Simulation summary

C2SiGe3 in Imm2 was studied in HSE06 hybrid DFT, where its formation energy equals 0.89 eV per atom.
Within GGA-PBEsol, HfNb$_2$WN$_4$ in Pmm2, orthorhombic is found to have a formation energy of -1.18 eV per atom.
LiSrSb in P4/nmm, tetragonal was studied in GGA-PBEsol, where its formation energy equals -0.97 eV per atom.
Within BLYP, Sr$_3$MgO in Pm-3m, cubic is found to have a formation energy of -1.23 eV per atom.